Calculated properties

With HSE06, we obtain for cubic Mg₆MnO₈ (Fm3̄m) a formation energy of -2.62 eV per atom.
With r²SCAN, we obtain for hexagonal ZrRhSn (101̄2) (P6̄2c) a surface energy of 1.54 J/m^2.
Calculations on Ti4VGe3 (P-31m) with r²SCAN yield a mean atomic volume of 15.5 Å³/atom.
Calculations on orthorhombic PbAl₂O₄ (Ama2) with HSE06 yield a theoretical Eg (direct) of 5.27 eV.